Calculated properties

chlorinated m-HfO₂(-111) with 9.2 Cl/nm², reaction Hf(NH3)* + 4 Cl* → Hf vacancy + HfCl4(NH3)(g) at a top Hf atom (originally bonded to 4 O and 3 Cl), A = 1.31 nm² per surface cell / RPBE//r2SCAN+rVV10 (remark: not checked against measurements; includes the strain of a crowded layer; may include a rearrangement of the surface) / E_des(etch product): 0.13 eV
fluorinated α-Al₂O₃(0001) with 10.2×10¹⁴ F/cm², reaction Al(CO)* + 3 F* → Al vacancy + AlF3(CO)(g) at a top Al atom (originally bonded to 3 F and 3 O), reconstructed surface, 1.37 nm² cell / ωB97M-V//r2SCAN+rVV10 (remark: not checked against measurements; the starting site has a lower form; the surface has many rebuilt forms, and lower ones may exist) / E_des(etch product): 4.74 eV